First-principles data

Within optB86b-vdW, PtIn4 (Im-3m, no. 229) is found to have a volume per atom of 25.6 A^3/atom.

Within GGA-PBEsol, TlUF6 (R-3) is found to have a net magnetization of 0.12 Bohr magnetons per atom.

CrNiSi (Pnma, no. 62) (spiral magnetic structure, 90° turn angle) was studied in GGA-PBEsol, where its volume per atom equals 11.4 A^3/atom.

ScZrP2 (R-3m, no. 166) was studied in LDA (VWN), where its electronic DOS in a window of about ±0.2 eV centered on the Fermi energy equals 0.401 states/eV per atom and its average Fermi velocity equals 5.974 10⁵ m/s.

Within PET-OMat-S (machine-learned potential), BaLa2Ir (R-3m, no. 166) ((0001)-plane biaxial strain: +1%, cell clamped out of plane) is found to have an energy difference ΔE with respect to the unstrained lattice of 1.583 meV atom⁻¹ and a mean biaxial stress (tension positive) of 0.604 GPa.

BaCdCu4O6 (Pmm2) was studied in GGA-PBEsol, where its electronic DOS in a window of about ±0.4 eV centered on the Fermi energy equals 0.299 states/eV per atom.

W2MnPtNi2 (P4mm, no. 99) was studied in GGA-PBEsol, where its volume per atom equals 13.2 A^3/atom.

Within HSE03, VSn2PtS8 (P2/m, no. 10) (remark: doubtful: the run may have ended in a false, metastable or unconverged electronic or spin state) is found to have a max. atomic spin moment m_s of 1.602 μ_B.